Calculated properties

Compound	Symmetry	Case	Method	Result
VTi2SiC4	No. 156	-1.5% uniaxial strain along [11-20], other dimensions held	HSE12s	density of electronic states g(E) within roughly 0.2 eV on either side of the Fermi level 0.196 states/eV per atom; strain-induced change in total energy 2.969 meV per atom; longitudinal stress in uniaxial tension (+) or compression (−) -5.460 GPa
CaYIr4	F-43m	-	LDA	density of electronic states g(E) within roughly 0.2 eV on either side of the Fermi level 0.903 states/eV per atom
Ti3ZnC	No. 194	-	PBEsol	density of electronic states g(E) within roughly 0.2 eV on either side of the Fermi level 0.790 states/eV per atom; Voigt–Reuss–Hill shear modulus 83.54 GPa; Young's modulus (Voigt–Reuss–Hill average) 207.0 GPa; single-crystal elastic constant C11 276.8 GPa; single-crystal elastic constant C12 64.34 GPa; single-crystal elastic constant C13 84.29 GPa
V2Pt3Zn	No. 123	+0.75% uniaxial strain along [001]	PBEsol	density of electronic states g(E) within roughly 0.2 eV on either side of the Fermi level 0.597 states/eV per atom; strain-induced change in total energy 0.619 meV per atom; longitudinal stress in uniaxial tension (+) or compression (−) 2.001 GPa
WVS3Te	No. 156	-	LDA	density of electronic states g(E) within roughly 0.2 eV on either side of the Fermi level 0.495 states/eV per atom; near-E_F spin polarization -31.35 %; largest single-site spin moment (m_max) 0.451 μB
Mo2N	R-3m	-	rSCAN	density of electronic states g(E) within roughly 0.2 eV on either side of the Fermi level 0.540 states/eV per atom; mean Fermi velocity ⟨v_F⟩ 4.079 10⁵ m/s
BaSc2Ag3	No. 123	on the lattice of BaY2Ag3	WC	density of electronic states g(E) within roughly 0.2 eV on either side of the Fermi level 0.928 states/eV per atom
CuZn2Al	No. 25	-	r2SCAN+SOC	density of electronic states g(E) within roughly 0.2 eV on either side of the Fermi level 0.218 states/eV per atom; mean Fermi velocity ⟨v_F⟩ 8.827 10⁵ m/s
Hf2TiSe3Te3	P3m1	at 1.5 GPa	N12-SX	density of electronic states g(E) within roughly 0.2 eV on either side of the Fermi level 0.165 states/eV per atom
Mo3Rh2Ni	No. 187	-	r²SCAN	density of electronic states g(E) within roughly 0.2 eV on either side of the Fermi level 0.906 states/eV per atom
AuPbSb	No. 216	-	MS-B86bl	density of electronic states g(E) within roughly 0.2 eV on either side of the Fermi level 0.307 states/eV per atom; mean Fermi velocity ⟨v_F⟩ 7.268 10⁵ m/s
V2Sn	I4/mmm	-	OFR2	density of electronic states g(E) within roughly 0.2 eV on either side of the Fermi level 0.662 states/eV per atom; mean Fermi velocity ⟨v_F⟩ 3.232 10⁵ m/s